First-principles data

Task: estimate the r²SCAN result for VHf2Se4S2 (space group C2/m) (remark: doubtful: it includes the strain energy of another functional's geometry).
Answer: energy of mixing from VHf2Se6 and VHf2S6 in the P-31m structure 0.482 meV/atom